clean Pt(111) surface, reaction HfCl4 → HfCl3* + Cl* at a full inhibitor layer of butanethiol (bound by BuSH → C4H9S* + ½ H2; 5.4 per nm²), less one molecule per cell,, supercell area 1.67 nm², p_gas = 10 Pa / transition-state theory on r2SCAN+rVV10 (remark: not checked against measurements; from a constrained structure, not a true saddle; the inhibitors move aside, over an unknown barrier; the top may be a constrained point on the way into the layer; with estimated vibrations) / log10 of the rate constant of the reverse reaction in s⁻¹ at 250 °C 9.4 / log₁₀ of the forward reaction rate per surface site (s⁻¹) at 250 °C, back reaction ignored 4.0